Task: estimate the PBEsol ΔSCF on r²SCAN+rVV10 geometries result for a Si atom (bonded to 4 F, and to O of the surface) of intact adsorbed SiF4 on hydroxylated α-Al2O3(0001) surface with 15.3 bridging OH groups per nm² (θ = 0.73 nm⁻²) (remark: not checked against measurements; a bond of the surface opens).
Answer: Si 2p3/2 CLS relative to Si coordinated to 4 F in an isolated SiF4 molecule -3.53 eV